First-principles data

PBEsol ΔSCF on r²SCAN+rVV10 geometries predicts that a C atom (bonded to 3 H and Pt) of intact adsorbed Pt(MeCp)Me3 on clean (110) surface of molybdenum (coverage 0.89 per nm²) (remark: not checked against measurements; partly dissociated, with a bond stretched by over 18%) has a C 1s XPS chemical shift vs. C bonded to 3 H and Pt in gas-phase (MeCp)PtMe3 (adsorbate-free surface work function added) of -1.18 eV.

PBEsol ΔSCF on r²SCAN+rVV10 geometries gives a C atom (bonded to 2 C and O) of intact adsorbed hexafluoroacetylacetone (enol) on Si(100)-p(2×2) (clean, buckled dimers) (coverage 0.85 per nm²) (remark: not checked against measurements; less sure, as electrons probably drifted into a level that the hole pulls down) a chemical shift in C 1s binding energy against C bonded to O and 2 C in gaseous 1,1,1,5,5,5-hexafluoro-2,4-pentanedione (bonds of 1.23, 1.43 and 1.54 Å to heavy atoms) of -2.74 eV.

r²SCAN ΔSCF on r²SCAN+rVV10 geometries predicts that a C atom (in CO; bonded to O, and to Ru of the surface) of reacted CoCp(CO)2 (split into C6H5CoO (on Ru) and CO (on Ru)) on clean (0001) surface of ruthenium (coverage 0.99 per nm²) (remark: not checked against measurements; other products may be lower) has a C 1s binding energy shift vs. C bound to O and Co in gaseous CpCo(CO)2 (adsorbate-free surface's work function added) of -2.15 eV, an initial-state part of the C 1s shift (relative to C bonded to O and Co in gaseous CoCp(CO)2, after adding the adsorbate-free surface's work function) of 0.69 eV and a final-state (screening) part of the C 1s shift (relative to C bonded to O and Co in gaseous CoCp(CO)2, after adding the adsorbate-free surface's work function) of -2.84 eV.

HSE06 ΔSCF on r²SCAN+rVV10 geometries gives a C atom (in C4F5; bonded to 2 F and C, and to O of the surface) of reacted hexafluorobutadiene (split into C4F5 (on Hf and O) and F (on Hf)) on clean m-HfO2(-111) (coverage 0.76 per nm²) (remark: not checked against measurements; other products may be lower) a C 1s core-level shift (CLS) from the line of C with bonds to 2 F and to C in gas-phase C4F6 of 0.56 eV.

PBEsol ΔSCF on r²SCAN+rVV10 geometries predicts that a C atom (in C8H13Pt; bonded to 3 H and Pt, and to W of the surface) of reacted Pt(MeCp)Me3 (split into C8H13Pt (on W) and CH3 (on W)) on clean (110) surface of tungsten (coverage 0.88 per nm²) (remark: not checked against measurements; other products may be lower) has a C 1s XPS chemical shift vs. C bonded to 3 H and Pt in gas-phase (MeCp)PtMe3 (adsorbate-free surface work function added) of -0.46 eV.

HSE06 ΔSCF on r²SCAN+rVV10 geometries predicts that a C atom (in a molecule with no bond to the surface; bonded to H, N and C; one of 2 alike) of intact adsorbed pyrrole on low-cristobalite SiO2 (101) facet terminated by single silanols at 4.9/nm² (coverage 0.61 per nm²) (remark: not checked against measurements) has a core-level C 1s binding-energy shift (relative to C bonded to H, N and C in gaseous pyrrole) of -0.13 eV.

r²SCAN ΔSCF on r²SCAN+rVV10 geometries predicts that a C atom (bonded to H and 2 C, and to Si of the surface) of intact adsorbed thiophene on bare (010) surface of NiSi (space group Pnma, b < a and b < c) (coverage 0.89 per nm²) (remark: not checked against measurements; the thin slab distorts; the surface is metastable, as it has a lower form) has a core-level C 1s binding-energy shift (relative to C bonded to H and 2 C in gaseous thiophene, after adding the adsorbate-free surface's work function) of -1.28 eV, an initial-state part of the C 1s shift (relative to C bonded to H and 2 C in gaseous thiophene, after adding the adsorbate-free surface's work function) of 1.38 eV and a final-state (screening) part of the C 1s shift (relative to C bonded to H and 2 C in gaseous thiophene, after adding the adsorbate-free surface's work function) of -2.66 eV.

r²SCAN ΔSCF on r²SCAN+rVV10 geometries predicts that a C atom (bonded to 2 H and 2 C; one of 2 alike) of intact adsorbed BuNH2 on bare (100) face of TiN (coverage 0.86 per nm²) (remark: not checked against measurements; the hole is probably overscreened in this small cell) has a core-level C 1s binding-energy shift (relative to C bonded to 2 H and 2 C in gaseous BuNH2, 1.52 and 1.52 Å from its heavy neighbours, after adding the adsorbate-free surface's work function) of -1.32 eV and a final-state (screening) part of the C 1s shift (relative to C bonded to 2 H and 2 C in gaseous BuNH2, 1.52 and 1.52 Å from its heavy neighbours, after adding the adsorbate-free surface's work function) of -1.98 eV.

RPBE ΔSCF on r²SCAN+rVV10 geometries predicts that a C atom (in C10H10Co2O4; bonded to O and Co, and to 3 Rh of the surface) of reacted dicobalt hexacarbonyl tert-butylacetylene (split into C10H10Co2O4 (on Rh) and 2 × CO (on Rh)) on clean (111) surface of rhodium (coverage 1.01 per nm²) (remark: not checked against measurements; other products may be lower) has a core-level C 1s binding-energy shift (relative to C bonded to O and Co in gaseous CCTBA, after adding the adsorbate-free surface's work function) of -2.62 eV.

r²SCAN ΔSCF on r²SCAN+rVV10 geometries predicts that a C atom (in C2H5Zn; bonded to 2 H, C and Zn) of reacted ZnEt2 (split into C2H5Zn (on O) and C2H5 (on Al)) on clean α-Al2O3(0001) (coverage 0.73 per nm²) (remark: not checked against measurements; other products may be lower) has a core-level C 1s binding-energy shift (relative to C bonded to 2 H, C and Zn in gaseous ZnEt2) of -0.65 eV, an initial-state part of the C 1s shift (relative to C bonded to 2 H, C and Zn in gaseous ZnEt2) of 0.23 eV and a final-state (screening) part of the C 1s shift (relative to C bonded to 2 H, C and Zn in gaseous ZnEt2) of -0.88 eV.

RPBE ΔSCF on r²SCAN+rVV10 geometries gives a C atom (bonded to 3 H and Si; one of 3 alike) of intact adsorbed SiMe3(OMe) on bare RuAl(110) (coverage 1.00 per nm²) (remark: not checked against measurements; at best metastable, as a reacted form is lower; the hole is probably overscreened in this small cell; a charge-transfer final state, so the main line may lie higher) a core-level C 1s binding-energy shift (relative to C bonded to 3 H and Si in gaseous SiMe3(OMe), after adding the adsorbate-free surface's work function) of 0.06 eV.

PBEsol ΔSCF on r²SCAN+rVV10 geometries gives a C atom (in CF2; bonded to 2 F, and to Ni of the surface) of reacted CF3 (split into CF2 (on Ni) and F (on Al)) on bare (110) face of NiAl (coverage 1.08 per nm²) (remark: not checked against measurements; other products may be lower) a ΔBE(C 1s) vs. C bonded to 4 H in gas-phase CH4, after adding the work function Φ of the adsorbate-free surface of 1.33 eV.

RPBE ΔSCF on r²SCAN+rVV10 geometries gives a C atom (bonded to H and 2 C; one of 4 alike) of intact adsorbed benzotriazole on bare, unpassivated (001) surface of the C54 polymorph of TiSi2 (coverage 0.64 per nm²) (remark: not checked against measurements; the thin slab distorts; the surface is metastable, as it has a lower form) a core-level C 1s binding-energy shift (relative to C bonded to H and 2 C in gaseous benzotriazole, 1.38 and 1.41 Å from its heavy neighbours, after adding the adsorbate-free surface's work function) of -1.95 eV.

PBEsol ΔSCF on r²SCAN+rVV10 geometries predicts that a C atom (bonded to H and 2 C, and to Co of the surface; one of 3 alike) of intact adsorbed benzene on clean (0001) surface of cobalt (coverage 1.19 per nm²) (remark: not checked against measurements) has a core-level C 1s binding-energy shift (relative to C bonded to H and 2 C in gaseous C6H6, after adding the adsorbate-free surface's work function) of -0.98 eV.

r²SCAN ΔSCF on r²SCAN+rVV10 geometries predicts that a C atom (bonded to 3 H and C) of intact adsorbed EtSH on clean (111) surface of copper (coverage 1.14 per nm²) (remark: not checked against measurements; the hole is probably overscreened in this small cell) has a core-level C 1s binding-energy shift (relative to C bonded to 3 H and C in gaseous EtSH, after adding the adsorbate-free surface's work function) of -0.92 eV and a final-state (screening) part of the C 1s shift (relative to C bonded to 3 H and C in gaseous EtSH, after adding the adsorbate-free surface's work function) of -2.05 eV.

PBEsol ΔSCF on r²SCAN+rVV10 geometries predicts that a C atom (bonded to 3 H and C; 3.7 Å above the adsorbate-free surface's top heavy atom) of intact adsorbed Ru(EtCp)2 on 0.25 ML O(fcc)/Ir(111)-(2×2) (coverage 0.98 per nm²) (remark: not checked against measurements; partly dissociated, with a bond stretched by over 18%; the hole is probably overscreened in this small cell) has a core-level C 1s binding-energy shift (relative to C bonded to 3 H and C in gaseous Ru(EtCp)2, after adding the adsorbate-free surface's work function) of 0.79 eV.

RPBE ΔSCF on r²SCAN+rVV10 geometries gives a C atom (bonded to O and Co; C-O 1.14 Å, C-Co 1.75 Å) of intact adsorbed Co(CO)3(NO) on bare CoSi2(111), ending in a Si-Co-Si trilayer (coverage 0.91 per nm²) (remark: not checked against measurements; at best metastable, as a reacted form is lower) a C 1s BE shift (adsorbate-free surface WF added, ref. C bound to O and Co in Co(CO)3(NO) gas) of -2.13 eV.

r²SCAN ΔSCF on r²SCAN+rVV10 geometries gives a C atom (in C8H10O2Ru; bonded to 3 H and C; one of 2 alike) of the adsorbed product of the step Ru(dmbd)(CO)3 → Ru(dmbd)(CO)2* + CO (dmbd = 2,3-dimethylbutadiene) on β-Si3N4(0001) with 6.0 NH2 and 6.0 NH per nm² (coverage 0.67 per nm²) (remark: not checked against measurements; the product may have lower forms) a core-level C 1s binding-energy shift (relative to C bonded to 3 H and C in gaseous Ru(dmbd)(CO)3) of -1.65 eV, an initial-state part of the C 1s shift (relative to C bonded to 3 H and C in gaseous Ru(dmbd)(CO)3) of -0.94 eV and a final-state (screening) part of the C 1s shift (relative to C bonded to 3 H and C in gaseous Ru(dmbd)(CO)3) of -0.71 eV.

HSE06 ΔSCF on r²SCAN geometries predicts that the complex formed by a Mg-for-Hf substitution and a C-for-O substitution in ordered Hf0.5Zr0.5O2 (Pc) (polar orthorhombic phase, Hf and Zr in alternate (001) planes, charge +2, on the O site with 2 Hf at 2.04 to 2.13 Å and 1 Zr at 2.17 Å, atom: C with 2 O at 1.30 to 1.33 Å, 1 Hf at 2.34 Å and 1 Mg at 2.34 Å, part of the defect) (remark: such values missed their lab check) has a C 1s BE shift referenced to the carbon-on-oxygen defect with charge -2 of 8.85 eV.

PBEsol ΔSCF on r²SCAN+rVV10 geometries predicts that a C atom (bonded to H, 2 C and Ru; one of 10 alike) of intact adsorbed RuCp2 on clean amorphous InGaZnO4 surface (coverage 0.86 per nm²) (remark: not checked against measurements; one small patch, and a learned potential made the glass; a bond of the surface opens) has a core-level C 1s binding-energy shift (relative to C bonded to H, 2 C and Ru in gaseous RuCp2) of 1.07 eV.